According to r2SCAN+rVV10, Cu2MgGeTe4 (I-42m) has a net spin moment of 0.00 μB per atom.